crystal	symmetry	system	theory	result	observed
Cs2TiCl6	Fm-3m	-	DFT-r2SCAN	calculated density 3.174 g/cm³; mean nearest-neighbor separation 2.645 Å; lattice parameter a 10.33 Å; average of the 6 shortest interatomic distances from the Ti site 2.356 Å	density 3.28 g/cm³ (298 K), a = 10.24 Å (K2PtCl6 type (J1_1))
Janus SnSSe	No. 156	+2% biaxial strain in the (0001) plane	r2SCAN+D3(BJ)	average volume per atom 25.1 Å^3/atom	-
rock-salt calcia	-	-	DFT-PBE	isotropic Poisson ratio (VRH) 0.213; vL (polycrystal) 7.895 km s⁻¹; shear sound speed (polycrystalline) 4.770 km s⁻¹; elastic-constant Debye temperature TD 650.0 K	Poisson's ratio 0.218 (rock salt, 298 K, Hill average of single-crystal constants, pulse ultrasonics), longitudinal speed of sound 8.211 km/s (rock salt, single crystal, 298 K, Hill average from single-crystal constants, ultrasonic pulse), transverse speed of sound 4.739 km/s (rock salt, 273 K, Hill average of single-crystal constants, ultrasonic pulse), Debye temperature 654 K (lime, from elastic constants)
cubic CsSrCl3	Pm-3m	-	mBJ	effective mass of electrons 0.79 m₀	-
AlBAs2	P-4m2	-1% biaxial strain in the (001) plane	GW (G₀W₀@PBE)	theoretical lowest direct band-gap energy E_dir 1.303 eV	-
L12 TaCo3	Pm-3m	-	DFT-r2SCAN	near-Fermi-level density of states (DOS, window half-width ≈ 0.2 eV) 0.706 states/eV per atom; mean carrier speed at the Fermi energy 2.924 10⁵ m/s	-
AgAl₃	No. 166	-	DFT-PBEsol	theoretical bandgap energy 0.00 eV	-
CdZnS₂	No. 115	at 1 GPa	HSE06@PBE	theoretical bandgap energy 2.56 eV	-